{"formula": "TiSi2C3", "sg": "P3m1, trigonal", "case": "[0001] axis strained uniaxially by -3%", "xc": "TPSS", "calculated lowest direct bandgap [eV]": 1.368}
{"formula": "ordered CdS0.625Te0.375", "sg": "P3m1, trigonal", "xc": "EV93", "calculated lowest direct bandgap [eV]": 0.460}
{"formula": "GaB3Sb2As2", "sg": "Cm, monoclinic", "xc": "hybrid DFT (HSE06)", "calculated lowest direct bandgap [eV]": 0.620}
{"formula": "Al2Te3", "sg": "P3m1, trigonal", "expt.": "Al2Te3 (hexagonal, P63mc): band gap = 2.2 eV", "xc": "HSE06+D3(BJ)", "calculated lowest direct bandgap [eV]": 1.637}
{"formula": "Ge5Si", "sg": "I-4m2, tetragonal", "case": "under biaxial strain of -0.8% in the (001) plane", "xc": "DFT (r2SCAN)", "calculated lowest direct bandgap [eV]": 0.767}
{"formula": "In2Sb2S3Se3", "sg": "R3m, rhombohedral", "case": "+2% (0001) biaxial strain, out-of-plane dimension fixed", "xc": "HSE06+D3(BJ)", "calculated lowest direct bandgap [eV]": 1.420, "strain-induced change in total energy [meV atom⁻¹]": 8.327, "average of the two in-plane principal stresses (tension taken as positive) [GPa]": 2.708}
{"formula": "NaBaAs", "sg": "P4/nmm", "xc": "vdW-DF3-opt2", "calculated lowest direct bandgap [eV]": 0.520}
{"formula": "Zn3CdBe2Se6", "sg": "P3m1, trigonal", "xc": "DFT-PBEsol", "calculated lowest direct bandgap [eV]": 1.315}
{"formula": "Be2SbN3", "sg": "Cmc21, orthorhombic", "case": "10 GPa", "xc": "hybrid DFT (HSE06)", "calculated lowest direct bandgap [eV]": 3.372}
{"formula": "Ga2MgGeN4", "sg": "I-42m, tetragonal", "case": "[001] axis strained uniaxially by -0.5%", "xc": "BEEF-vdW", "calculated lowest direct bandgap [eV]": 1.990}
{"formula": "TlCs4Cl5", "sg": "I4, tetragonal", "xc": "N12-SX", "calculated lowest direct bandgap [eV]": 5.281}
{"formula": "AuRb3O", "sg": "Pm-3m, cubic", "case": "keeping the K3AuO lattice", "xc": "hybrid DFT (HSE06)", "calculated lowest direct bandgap [eV]": 0.936}